Calculated properties

r2SCAN+rVV10 predicts that paired Gd_Hf and V_O at the 180° DW on (010) in o-Hf0.5Zr0.5O2 (Pca2_1) (with the tetragonal pattern kept and the polar layers in register, cations ordered in planes that alternate along c, charge +1, defect at (0, 0, 0) and (0.25, -0.25, 0.25) of the non-polar parent's cell, 3-fold O site, one defect per 53 Å² of wall) has a shortest gadolinium bond at the most stable domain-wall position of 2.19 Å, an AIM charge of Gd (Bader partitioning) at its optimal site at the domain wall of 2.21 e, a shortest Gd bond length in the preferred domain of 2.14 Å and a Gd Bader charge in the more stable domain of 2.17 e.